According to r²SCAN+D3(BJ), GaB7N8 (space group Imm2) (under 0.5 GPa pressure) has a cell parameter a of 2.576 angstrom, a lattice constant b of 26.24 angstrom, a unit-cell parameter c of 4.544 angstrom, a ρ of 2.784 g cm⁻³, an average nearest-neighbor distance of 1.476 angstrom and a shortest Ga–X distance (X in the first shell) of 1.644 angstrom.
At the GGA-PBE level, Hf3CN2 (space group C2/m) (ordered, space group C2/m, 39% unlike pairs) shows a formation energy from the elements of -1.6 eV per atom.